Computed values

Within Tersoff (force field), germanium-III is found to have a relative energy ΔE vs. the lonsdaleite-type polymorph of 484.7 meV/atom.